Simulation summary

compound, case, functional, remark, C_Q(¹⁷O) [MHz]
low-density a-InGaZnO4 model with ρ = 4.75 g·cm⁻³, "O atom (bonded to 2 In and 1 Ga; 3.80 Å from the defect) at interstitial H (charge -1; as a hydroxyl; nearest metals Zn at 2.3 Å, Ga at 2.3 Å, In at 2.6 Å, In at 2.8 Å and In at 2.8 Å)", LAK on r2SCAN geometries, "such values missed their lab check; a learned potential made the glass; it may ionize in a larger cell; metals trap two of the electrons, and in HSE06 such forms are almost never as stable as charge +1; includes a lasting rearrangement of the glass", 4.23